Simulation summary

Formula, Space group, Functional, Remark, Result
monoclinic W2ZrS2Se4, "C2, no. 5", rVV10, without LO-TO splitting, highest phonon wavenumber at q = 0 (without LO–TO splitting) 362 1/cm
tetragonal AlCu2Ta, "P4/mmm, no. 123", LDA, -, ΔEf -0.1 eV/atom